Computed values

Cu3WO6 (Pa-3, no. 205) by r²SCAN+U → maximum local magnetic moment 0.68 μ_B, μ_0M_s 0.00 T, FM stabilisation energy against the most favourable competing order -15 meV per magnetic atom